Calculated properties

tetragonal potassium aluminum telluride (KAlTe2) in P4_2/m | DFT (PBEsol) | V/N: 46.6 A^3/atom
orthorhombic In5GaP4Sb2 in Pmm2, +0.8% equibiaxial strain in (010) | r2SCAN meta-GGA | V/N: 27.9 A^3/atom